First-principles data

Q: What does optB88-vdW//r2SCAN+rVV10 give for pentakis(dimethylamido)tantalum adsorbed on a full inhibitor layer of bis(dimethylamino)dimethylsilane (bound by SiMe2(NMe2)2 → SiC4H12N* + C2H6N*; 1.3 per nm²) on clean (110) facet of W (1.48 nm² supercell) (remark: not checked against measurements)?
A: The molecular adsorption energy, E(surface + molecule) − E(surface) − E(molecule) is -0.91 eV.

Task: estimate the HSE06-D3(BJ)//r2SCAN+rVV10 result for Mo(CO)6 adsorbed on a full inhibitor layer of trichloro(propyl)silane (bound by Si(nPr)Cl3 + H* → SiC3H7Cl2* + HCl; 2.6 per nm²), less one molecule per cell, on amorphous Si3N4 with 4.3 NH2 and 4.3 NH per nm² (1.16 nm² cell) (remark: not checked against measurements; one patch of a glass that a learned potential made; the slab has a lower form).
Answer: molecular adsorption energy, E(surface + molecule) − E(surface) − E(molecule) -0.58 eV

Task: estimate the rev-vdW-DF2//r2SCAN+rVV10 result for RuO4 adsorbed on a full inhibitor layer of butylphosphonic acid (bound by BuPO3H2 + OH* → PC4H10O3* + H2O; 3.4 per nm²), less one molecule per cell, on amorphous SiO2 with 4.1 OH per nm² (1.45 nm² cell) (remark: not checked against measurements; one patch of a glass that a learned potential made; the slab has a lower form).
Answer: molecular adsorption energy, E(surface + molecule) − E(surface) − E(molecule) -0.45 eV

Q: What does r2SCAN+rVV10 give for (1-ethyl-1,4-cyclohexadiene)(ethylbenzene)ruthenium adsorbed on a full inhibitor layer of bis(dimethylamino)dimethylsilane (bound by SiMe2(NMe2)2 → SiC6H17N2* + ½ H2; 1.9 per nm²) on clean (0001) facet of Ru (1.57 nm² supercell) (remark: not checked against measurements)?
A: The molecular adsorption energy, E(surface + molecule) − E(surface) − E(molecule) is -0.77 eV.

Q: What does optB88-vdW//r2SCAN+rVV10 give for butanethiol adsorbed on Si(100)-(2×1) with two Cl per dimer, one on each dimer atom (1.18 nm² supercell) (remark: not checked against measurements)?
A: The molecular adsorption energy, E(surface + molecule) − E(surface) − E(molecule) is -0.47 eV.

Task: estimate the optB88-vdW//r2SCAN+rVV10 result for HfCl4 adsorbed on a full inhibitor layer of bis(dimethylamino)dimethylsilane (bound by SiMe2(NMe2)2 + 2 H* → SiC4H13N* + C2H7N; 2.0 per nm²) on a-WO<sub>3</sub> surface (4.1 OH nm⁻²) representing the native oxide of tungsten (1.46 nm² supercell) (remark: not checked against measurements; one patch of a glass that a learned potential made; other bonds change too).
Answer: molecular adsorption energy, E(surface + molecule) − E(surface) − E(molecule) -1.33 eV

Q: What does optB88-vdW//r2SCAN+rVV10 give for bis(cyclopentadienyl)ruthenium adsorbed on a full inhibitor layer of acetic acid (bound by AcOH → C2H3O2* + ½ H2; 6.7 per nm²) on clean (111) facet of Cu (1.48 nm² supercell) (remark: not checked against measurements)?
A: The molecular adsorption energy, E(surface + molecule) − E(surface) − E(molecule) is -0.55 eV.

Q: What does r2SCAN+rVV10 give for tetrakis(dimethylamido)hafnium adsorbed on a full inhibitor layer of trichloro(propyl)silane (bound by Si(nPr)Cl3 + H* → SiC3H7Cl2* + HCl; 2.5 per nm²) on amorphous HfO<sub>2</sub> with 6.7 OH/nm² (1.19 nm² supercell) (remark: not checked against measurements; one patch of a glass that a learned potential made)?
A: The molecular adsorption energy, E(surface + molecule) − E(surface) − E(molecule) is -0.90 eV.

Q: What does optB88-vdW//r2SCAN+rVV10 give for MoOF4 adsorbed on a full inhibitor layer of (dimethylamino)trimethylsilane (bound by SiMe3(NMe2) + H* → SiC3H9* + C2H7N; 2.7 per nm²), less one molecule per cell, on amorphous Al<sub>2</sub>O<sub>3</sub> with 7.2 OH/nm² (1.11 nm² supercell) (remark: not checked against measurements; one patch of a glass that a learned potential made; the slab has a lower form)?
A: The molecular adsorption energy, E(surface + molecule) − E(surface) − E(molecule) is -1.47 eV.

Task: estimate the HSE06-D3(BJ)//r2SCAN+rVV10 result for HfCl4 adsorbed on a full inhibitor layer of (dimethylamino)trimethylsilane (bound by SiMe3(NMe2) + H* → SiC3H9* + C2H7N; 3.4 per nm²) on amorphous TiO<sub>2</sub> with 4.1 OH/nm² (1.46 nm² supercell) (remark: not checked against measurements; it binds more strongly between the inhibitors; one patch of a glass that a learned potential made).
Answer: molecular adsorption energy, E(surface + molecule) − E(surface) − E(molecule) -0.57 eV

Task: estimate the rev-vdW-DF2//r2SCAN+rVV10 result for tricarbonyl(trimethylenemethane)ruthenium adsorbed on a full inhibitor layer of (dimethylamino)trimethylsilane (bound by SiMe3(NMe2) + H* → SiC3H9* + C2H7N; 2.8 per nm²), less one molecule per cell, on Cu<sub>2</sub>O(100) with bridging OH at an areal density of 5.6/nm², standing in for copper's native oxide (1.43 nm² supercell) (remark: not checked against measurements).
Answer: molecular adsorption energy, E(surface + molecule) − E(surface) − E(molecule) -0.58 eV

Q: What does r2SCAN+rVV10 give for Mo(CO)6 adsorbed on a full inhibitor layer of pivalic acid (bound by tBuCOOH → C5H9O* + O* + ½ H2; 2.6 per nm²) on clean (110) facet of Mo (1.54 nm² supercell) (remark: not checked against measurements)?
A: The molecular adsorption energy, E(surface + molecule) − E(surface) − E(molecule) is -0.45 eV.

Q: What does r2SCAN+rVV10 give for H2 adsorbed on a full inhibitor layer of acetylacetone (enol) (bound by Hacac + OH* → C5H7O2* + H2O; 2.8 per nm²) on (0001) surface of wurtzite CoO bearing 5.7 bridging OH groups per square nanometre, representing cobalt native oxide (1.40 nm² supercell) (remark: this method missed its lab check on layers' densities and losses)?
A: The molecular adsorption energy, E(surface + molecule) − E(surface) − E(molecule) is -0.10 eV.

Q: What does r2SCAN+rVV10 give for bis(ethylcyclopentadienyl)ruthenium adsorbed on a full inhibitor layer of butyltrihydroxysilane (bound by Si(nBu)(OH)3 → SiC4H11O3* + ½ H2; 5.6 per nm²), less one molecule per cell, on pristine (100) surface of TiN (1.78 nm² supercell) (remark: not checked against measurements)?
A: The molecular adsorption energy, E(surface + molecule) − E(surface) − E(molecule) is -0.66 eV.

Task: estimate the optB88-vdW//r2SCAN+rVV10 result for H2O adsorbed on a full inhibitor layer of aniline (bound by aniline + OH* → C6H6N* + H2O; 2.3 per nm²) on hydroxylated m-ZrO<sub>2</sub>(-111), bridging OH coverage 4.5 nm⁻² (1.33 nm² supercell) (remark: r2SCAN+rVV10 missed its lab check on layers' densities and losses).
Answer: molecular adsorption energy, E(surface + molecule) − E(surface) − E(molecule) -0.88 eV

Q: What does HSE06-D3(BJ)//r2SCAN+rVV10 give for bis(2,4-dimethylpentadienyl)ruthenium adsorbed on amorphous Ta<sub>2</sub>O<sub>5</sub> with 4.7 OH/nm² (1.27 nm² supercell) (remark: not checked against measurements; one patch of a glass that a learned potential made; the slab has a lower form)?
A: The molecular adsorption energy, E(surface + molecule) − E(surface) − E(molecule) is -1.58 eV.